TiMo(010) surface (space group #65) (11.7 Å film) was studied in DFT (PBE), where its DOS near E<sub>F</sub> (about ±0.2 eV) equals 1.234 states/eV per atom. Within RPBE, the (100) surface of SrAl4 (space group I4/mmm) (8.9 Å film) (remark: doubtful) is found to have a DOS near E<sub>F</sub> (about ±0.2 eV) of 0.418 states/eV per atom. Within PW91, a (111) film of Ir<sub>2</sub>P (about 10 Å thick) is found to have a DOS near E<sub>F</sub> (about ±0.2 eV) of 0.338 states/eV per atom. Within DFT (PBE), TaAg<sub>3</sub>(111) surface (space group #221) (4.8 Å film) is found to have a DOS near E<sub>F</sub> (about ±0.2 eV) of 1.333 states/eV per atom.